formula	case	theory	remark	ionization potential [eV]
GeSe	2D sheet, +1% in-plane biaxial strain	PBE	-	4.68
CrCl3	2D sheet, +1.5% in-plane biaxial strain	MS2	-	7.35
SnCdSSe	2D sheet	PBE	-	4.70
In4TeSe2S	sheet	r2SCAN	doubtful	5.88
VSeTe	2D sheet	r2SCAN	-	5.44
MoS2	2D sheet, +3.6% in-plane biaxial strain	HSE06@PBE	-	5.88
InI	2D sheet, in-plane uniaxial ε = +1%, ⊥ shortest lattice translation, other dimensions kept constant	LDA	-	4.83
Sn2TeSe	sheet	PBE	-	4.18
BiSbSeTe2	2D sheet	PBE	doubtful	5.61
GaSbSTe2	sheet	PBE	doubtful	6.11
CaI2	2D sheet	PBE+D2	-	6.64
ZrSnS4	2D sheet, uniaxial ΔL/L_0 = +2.4% along the in-plane direction orthogonal to a shortest lattice vector	PBEsol	-	6.49
BiSbI6	2D sheet	revPBE	-	6.35
Hg6Si2O7	sheet, +2.4% uniaxial strain along a shortest lattice vector	LDA	-	4.99
PtPdSe2S2	2D sheet, -0.8% in-plane biaxial strain	PBE	-	5.43
SiV2MoO10	2D sheet, uniaxial ΔL/L_0 = +1.5% along the in-plane direction orthogonal to a shortest lattice vector	LDA	-	8.50
Sn2GeZnO4	2D sheet	revPBE	doubtful	4.79
WS2	sheet, +0.8% biaxial strain in its plane	r2SCAN	-	5.83
BO2N	2D sheet, uniaxial ΔL/L_0 = -0.5% along the in-plane direction orthogonal to a shortest lattice vector	rev-vdW-DF2	doubtful	7.83
GeSb2SeTe3	2D sheet	RPBE	doubtful: the k-points may have missed a band edge, or a crossing of bands	4.24
Bi2Te2Se	2D sheet, -0.75% in-plane biaxial strain	HSE06@PBE	-	5.40
SnO	2D sheet	PBE	-	5.35
PtSe2	2D sheet	HSE06	-	6.19
Sb2O2ClBr	2D sheet, in-plane uniaxial ε = +4.8%, ⊥ shortest lattice translation, other dimensions kept constant	LDA	-	7.12
CdI2	sheet	PBEsol	-	6.29
SbInSe2Te	2D sheet, +1% in-plane biaxial strain	PBEsol	doubtful	5.24
Ge4S5Se3	sheet	HSE06	doubtful: the step to a band edge, which was taken from another method's bands, may not hold here	5.95
Ti2S3Se	sheet, -2% uniaxial strain along a shortest lattice vector	r2SCAN	-	6.15
GeSb2Te4	sheet, +3% biaxial strain in its plane	MS2	doubtful	5.39
WSeTe	2D sheet	PBE	-	4.81
Bi2Sb4Se3Te6	2D sheet, +1% in-plane biaxial strain	r2SCAN	-	5.35
SnSe2	2D sheet, +1.5% in-plane biaxial strain	PBE	-	6.17